First-principles data

Calculations on SiF2* → SiF* + F* on Mo(110) already carrying 10.7 × 10¹⁴ O adatoms/cm² (surface cell area 1.12 nm²) with r²SCAN+rVV10//rev-vdW-DF2 (remark: the same calculation in rev-vdW-DF2 missed its lab check on clean surfaces' barriers; the layer has a lower arrangement that the search missed; the layer rearranges into a higher form than its reference, and a lower one may exist; any barrier to entering the layer is left out) yield an E_a,app (from the gas-phase reactant) of -1.38 eV.

With RPBE//rev-vdW-DF2, we obtain for HCOOH* decomposition to COOH* + H* over Ru(0001) in the presence of coadsorbed ethylcyclopentadienyl (EtCp) at 1.3 nm⁻² (surface cell area 1.59 nm²) (remark: any barrier to entering the layer is left out) an E_a,app (from the gas-phase reactant) of 0.49 eV.